formula, symmetry, system, theory, remark, result
N2 on S's site in free-standing monolayer 2H-WS2, -, -, rev-vdW-DF2, -, most stable charge with Fermi level in mid gap 0.00 e
clean (100) face of TiN versus amorphous Si3N4 carrying 4.3 NH2 and 4.3 NH groups per square nanometer, -, "initial uptake of SiH2I2 after the inhibitor aniline (100 Pa; a layer with a one-molecule gap in each cell wherever it stays), gas-phase precursor at a pressure of 10 Pa", transition-state theory on r²SCAN+rVV10 (no better than guessing on published processes), "this method missed its lab check on sticking probabilities; first steps on ideal surfaces, not a film's selectivity; one patch of a glass that a learned potential made; the limits are for a further step that takes 1 s or no time; the slab has a lower form; this approach missed its lab check on selectivity; uptake on TiN(100) may be too high", lower limit of log10 of the uptake rate on TiN(100) over that on Si3N4 (250 °C) -9.2; lower limit of log10 of the uptake rate on TiN(100) over that on Si3N4 (400 °C) -9.6; lower limit of log10 of the uptake rate on TiN(100) over that on Si3N4 (550 °C) -9.8; upper limit of log10 of the uptake rate on TiN(100) over that on Si3N4 (250 °C) 0.2; upper limit of log10 of the uptake rate on TiN(100) over that on Si3N4 (400 °C) 0.6; upper limit of log10 of the uptake rate on TiN(100) over that on Si3N4 (550 °C) 1.0
"initially bare monoclinic ZrO2(-111), after replacing 0.8 O per nm² by S", -, 1.33 nm² cell, r²SCAN+rVV10, from a provisional projection, mean S-Zr ICOHP (added S bonded to 3 Zr) -3.38 eV; mean S-Zr bond order ICOBI (added S bonded to 3 Zr) 0.63
wolfram (W), Im-3m, "free-standing 1.19 nm thick (111) film, number of atomic layers N = 13", RPBE on rescaled r²SCAN geometries, not checked against measurements, excess energy over the bulk crystal (0 K) 0.575 eV/atom; excess energy per nominal surface area (0 K) 3.38 J/m²
polar orthorhombic (Pca21) Hf0.5Zr0.5O2, -, "film orientation (011), -3% biaxial strain, Hf16Zr16O64 simulation cell, one quasi-random structure", r²SCAN+rVV10, -, mean Born effective charge of Hf 5.25 e; mean Born effective charge of Zr 5.35 e; mean Born effective charge of O -2.65 e
amorphous indium gallium zinc oxide with an atomic ratio of In:Ga:Zn = 1:3:2, -, "O atom (neighbours Ga at 1.90 Å (which has 5 O), Ga at 1.94 Å (4 O), Zn at 2.18 Å (4 O), In at 2.25 Å (5 O); 1.91 Å from the defect) at an O vacancy (charge +2; the missing O was bonded to 3 Ga; nearest metals Ga at 1.9 Å, Ga at 1.9 Å, Ga at 2.4 Å, Zn at 2.7 Å and Zn at 3.1 Å)", LAK ΔSCF on r²SCAN geometries, "not checked against measurements; a learned potential made the glass; without the cell's charged background, about 0.2 eV higher per unit of positive charge", core-level O 1s binding-energy shift (relative to its element's mean in the defect-free film) 0.76 eV
Bi2 cluster on Cu(100), -, "lowest-energy structure found, unreacted with the surface", RPBE, the same calculation in r2SCAN+rVV10 missed its lab check, binding energy per atom against isolated adatoms (positive if bound) 0.10 eV; energy to detach one atom as an isolated adatom 0.21 eV; binding energy per atom against free atoms (positive if bound) 2.78 eV
gaseous ZrClI, -, name: chloroiodozirconium, r²SCAN-D4//ωB97X-D3(BJ), "not a one-electron transition, so may not be a spectrum's first strong band", vertical ionization energy 7.43 eV